Simulation summary

When TaWMo2P4 (Pmm2) is calculated with vdW-DF-cx, the N(E) within ~0.2 eV of EF is 0.443 states/eV per atom.
We ran HLE16 on rhombohedral YTlSe₃ (R3m) and found that its directional harmonic mean hole mass ⟨1/mh*⟩⁻¹ is 0.640 m_e.